First-principles data

[r²SCAN] orthorhombic AlMnPb2S5 (Cmc21): Bader volume averaged over Pb sites = 24.2 Å³, Bader volume averaged over Mn sites = 11.0 Å³, Bader volume averaged over Al sites = 5.1 Å³, Bader volume averaged over S sites = 27.8 Å³